| compound | space group | case | functional | computed energy band gap [eV] |
|---|---|---|---|---|
| NiZrGeAs | #129 | pressure: 8 GPa | LDA | 0.0 |
| Sr2CoZnO2Se2 | P3m1 | - | PBE0 | 3.3 |
| Pb2Al2O5 | #71 | - | DD-RSH-CAM | 4.3 |
| H4GeNCl3 | R3 | - | TASK | 3.2 |
| Cs5AuAsP | #160 | - | HSE06 | 1.4 |
| Y2ZnIn | #38 | - | HSE12 | 0.0 |
| C5H5Cl3Hf | #11 | pressure: 1.5 GPa | LDA | 3.6 |
| Sn5Se6 | #166 | - | v2-sregTM | 0.0 |
| vacancy-ordered double perovskite Rb2SeBr6 | - | [111] axis strained by +2.4%, remaining dimensions unchanged | HSE06 | 2.7 |
| CB4Cl6O | R3m | at 1.5 GPa | DD-r2SCANH | 7.1 |
| GdCo2Ge2 | #139 | in the unit cell of NpCo2Ge2 | PBEsol+U | 0.0 |
| SbTeSe4 | #5 | - | LDA | 0.0 |